First-principles data

Cs3K2AgSb2 [C2/m, #12] | HSE06 | cell length a 10.91 Å | b-axis length 6.300 Å | lattice constant c 10.56 Å | calculated density 4.038 g/cm³ | avg. NN distance rNN 3.364 Å | mean nearest-neighbour (NN) distance of silver for a coordination number of 2 2.704 Å
Cs2MgCl4 [I4/mmm], (100) surface, 7.6 Å film | HSE06 | avg. NN distance rNN 2.781 Å | film thickness (nucleus to nucleus) 5.381 Å | separation of the closest pair of atoms 2.434 Å
Na5H4F [C2/m, #12] | PBEsol (remark: without LO-TO splitting) | highest phonon wavenumber at q = 0 (without LO–TO splitting) 876 cm⁻¹
Ta8Co [I4/mmm, #139], (110) surface, slab thickness = 20.3 Å | PBEsol | DOS within ~0.2 eV of EF 0.938 states/eV per atom